Simulation summary

HSE06 on r²SCAN+rVV10 geometries predicts that a freestanding Hf0.5Zr0.5O2 membrane with (-101) faces and 8 cation layers, derived from the monoclinic P21/c polymorph (alternating Hf/Zr layers, coverage of 1 NH3 per 35 Å² surface cell on each side) (remark: not checked against measurements; sensitive to the arrangement of H; the k-mesh can miss a band edge) has an ionisation energy (mean of both faces) of 6.27 eV, an electron affinity (mean of both faces) of 1.03 eV and a calculated band gap (counting any surface states) of 5.24 eV.
HISS gives substitutional C on the O site in hexagonal lanthanum sesquioxide [P-3m1] (N↑ − N↓ equivalent to 1 μB at q = +3 and 2 μB at q = +2, higher-lying local minimum at q = +3) (remark: one charge is never the lowest (negative U); such values missed their lab check) an emission width at 0 K (electron capture at charge +3) of 0.51 eV.
HSE06 predicts that interstitial Cl near the interface of amorphous SiO2 on amorphous InGaZnO4 (0.1 Å into the amorphous InGaZnO4 from interface 2, bonded to 1 O at charge +1, bonded to 1 In + 1 Si at charge -1) (remark: one site in one model; a metastable level; the glass itself may hold the carrier; this method missed its lab check) has a transition level above valence band of amorphous InGaZnO4 (+1/0) of 1.98 eV, a transition level below conduction band of amorphous InGaZnO4 (+1/0) of 0.65 eV, a transition level above valence band of amorphous SiO2 (+1/0) of 3.14 eV, a transition level below conduction band of amorphous SiO2 (+1/0) of 4.34 eV, a transition level above valence band of amorphous InGaZnO4 (0/-1) of 0.98 eV and a transition level below conduction band of amorphous InGaZnO4 (0/-1) of 1.64 eV.
r²SCAN on HSE06 geometries gives a pair made of substitutional S on the O site and substitutional S on the O site in zinc monoxide (charge +1, spin 1/2, about Cs symmetry, nucleus: O with 4 Zn at 1.94 to 1.98 Å, 3.33 Å from the atom with the most spin, mean of 2 alike) (remark: this charge is never the stable one) a quadrupole coupling eQVzz/h of ¹⁷O of -0.81 MHz and a net spin on the atom (in its Voronoi cell) of 0.010 electrons.